First-principles data

r2SCAN+rVV10 predicts that the reaction Si-O-H* + SiCl4 → Si-O-SiCl3* + HCl (next cycle's ligand exchange; following O-H* + SiCl4 → O-SiCl3* + HCl and then O-SiCl3* + H2O → O-SiCl2(OH)* + HCl and then O-SiCl2(OH)* + H2O → O-SiCl(OH)2* + HCl and then O-SiCl(OH)2* + H2O → O-Si(OH)3* + HCl; the grafted Si is bonded to one O of the surface) on α-cristobalite SiO2(101) surface with 4.9 single silanol groups/nm² (simulation cell of area 1.63 nm²) has a vacuum-referenced highest occupied level of the reacted slab once any volatile product has desorbed of -8.27 eV, a slab LUMO energy relative to vacuum after the reaction step (any gaseous product removed) of -1.78 eV and a μ_after − μ_before for the surface in this step (per cell, outward component, without any gaseous product) of -0.27 e Å.